reaction cyclo[CH(CH(CH3)2)CH2CH2CH(CH3)CH2CH2]* → cyclo[C(CH(CH3)2)CH2CH2CH(CH3)CH2CH2]* + H* on Ru(10-15) / optB88-vdW//rev-vdW-DF2 (remark: not checked against measurements) / reaction energy relative to isolated adsorbed species, without coadsorbate interactions: -0.07 eV